First-principles data

Compound	Space group	System	Functional	Remark	ΔE_sub [eV]
CdAl2S3Se	No. 1	P incorporated on the Se sublattice, 1-in-5 replacement	SevenNet-0 (machine-learned potential)	-	1.42
Sr3Sc4O9	No. 146	Cd incorporated on the Sc sublattice (site 2 of 4), 1-in-8 replacement	r2SCAN+rVV10	doubtful: it includes the strain energy of another functional's geometry	8.18